* CaSbTe2 [P4/mmm]: r2SCAN+rVV10 interband ε2 at 0.5 eV 19, interband ε2 at 0.75 eV 4.1, interband ε2 at 1 eV 1.4, interband ε2 at 1.25 eV 0.57, interband ε2 at 1.5 eV 0.46, interband ε2 at 2 eV 6.1
* Hf2PTe [P63/mmc]: DFT (r2SCAN) interband ε2 at 0.5 eV 10, interband ε2 at 0.75 eV 24, interband ε2 at 1 eV 29, interband ε2 at 1.25 eV 31, interband ε2 at 1.5 eV 20, interband ε2 at 2 eV 10
* La2ZnN2 [I4/mmm]: DFT (r2SCAN) interband ε2 at 3 eV 4.1, interband ε2 at 5 eV 5.9
* Sc2Ni3IrGe4 [P-4m2]: DFT (r2SCAN) interband ε2 at 3 eV 13, interband ε2 at 5 eV 9.6
* Zr2CrFe3 [P63/mmc]: DFT (r2SCAN) interband ε2 at 0.5 eV 88, interband ε2 at 0.75 eV 60, interband ε2 at 1 eV 55, interband ε2 at 1.25 eV 48, interband ε2 at 1.5 eV 35, interband ε2 at 2 eV 26
* Rh4PtZn2Ga [P4/mmm]: DFT (r2SCAN) interband ε2 at 3 eV 13, interband ε2 at 5 eV 5.1
* YIr2 [P63/mmc]: DFT (r2SCAN) interband ε2 at 3 eV 18, interband ε2 at 5 eV 7.2
* Pd2Bi3 [R-3c]: r2SCAN+rVV10 interband ε2 at 3 eV 11, interband ε2 at 5 eV 4.0
* Pt2ZrIn [P63/mmc]: DFT (r2SCAN) interband ε2 at 3 eV 16, interband ε2 at 5 eV 8.9
* BaNiPdGe2 [I-4m2]: DFT (r2SCAN) interband ε2 at 3 eV 8.4, interband ε2 at 5 eV 6.6
* LaMg5Ni2 [Immm]: DFT (r2SCAN) interband ε2 at 3 eV 7.1, interband ε2 at 5 eV 3.4
* ZrPtZn [Cmcm]: DFT (r2SCAN) interband ε2 at 3 eV 14, interband ε2 at 5 eV 11